CaAs2O6 (P-31m) by HSE06 -> calculated bandgap 5.85 eV
Fe3Al2Si3O12 garnet by HSE06 -> calculated bandgap 3.89 eV
AgInAl2As2S2 (P-4m2) by G0W0 with spin-orbit coupling -> calculated bandgap 1.87 eV
tetragonal Sr4As2Se (I-42d) by HSE06 -> calculated bandgap 2.14 eV
PbS (P4/ncc) by r2SCANh -> calculated bandgap 1.88 eV; vs expt.: PbS (phase not stated): band gap = 0.41 eV (bulk crystal)
tetragonal TaGeSb (P4/nmm) by revTPSS -> calculated bandgap 0.00 eV
ZnTa2O6 (P-31m) by G0W0 with spin-orbit coupling -> calculated bandgap 5.12 eV; vs expt.: ZnTa2O6 (Pbcn): band gap = 4.36 eV
monoclinic SrHfGe2O7 (C2) by HSE06 -> calculated bandgap 5.72 eV
monoclinic MnCoNi3Pt4 (Cm) by r2SCAN -> calculated bandgap 0.00 eV
tetragonal ScMo3 (P4/nmm) by r2SCAN -> calculated bandgap 0.00 eV
orthorhombic CsPbF3 (Cmcm) by HSE06 -> calculated bandgap 4.85 eV
monoclinic NdGaGe2O7 (P2_1/c) by HSE06 (remark: 4f levels left out) -> calculated bandgap 4.97 eV
triclinic Ba18Y11BiMo6O54 (P-1) by r2SCAN -> calculated bandgap 0.56 eV
Tl2SrSe2 (R-3m) by HSE06 -> calculated bandgap 1.82 eV
LiNO3 (R-3c) by DD-r2SCANH -> calculated bandgap 7.89 eV
monoclinic Ca3Sc4O9 (C2/m) by HSE06 -> calculated bandgap 4.57 eV
rhombohedral K12Hg2BiTe5 (R-3m) by r2SCAN+rVV10 -> calculated bandgap 0.86 eV
ilmenite-type MgSnO3 by HSE06+D3 -> calculated bandgap 4.76 eV; vs expt.: MgSnO3 (phase not stated): optical gap = 3.38 eV (film, direct allowed, spray-deposited from 1:1 Mg:Sn solution, annealed at 500 C, Tauc plot)
cubic Ba2CuNbO6 (Fm-3m) by HSE06 -> calculated bandgap 2.01 eV
Ga3Al5O12 (C2/c) by HSE06 -> calculated bandgap 4.91 eV
hexagonal KTa2MoSi6N12 (P-62m) by r2SCAN -> calculated bandgap 0.00 eV
ZnAl4As4Te (Cmc21) by HSE06 -> calculated bandgap 2.37 eV
rhombohedral Y2Se3 (R-3m) by G0W0 with spin-orbit coupling -> calculated bandgap 2.97 eV
hexagonal InRe3N6 (P6_322) by HSE06 -> calculated bandgap 1.08 eV
orthorhombic Li3I2Br (Cmc2_1) by HSE06 -> calculated bandgap 5.45 eV
NiRhBi4 (P21/c) by r2SCAN+rVV10 -> calculated bandgap 0.00 eV
BaPbScTaO6 (R3m) by DD-r2SCANH with spin-orbit coupling -> calculated bandgap 5.02 eV
monoclinic CuAlGe2N4 (Pc) by HSE06 -> calculated bandgap 2.47 eV
triclinic Nb4O7 (P-1) by HSE06 -> calculated bandgap 0.23 eV
rhombohedral Rb2Ca3Si4Te4O24 (R-3) by HSE06 -> calculated bandgap 0.00 eV
triclinic In7HfGe7BO28 (P1) by HSE06 -> calculated bandgap 3.54 eV
Bi3GaO6 (Cmc21) by HSE06 -> calculated bandgap 3.69 eV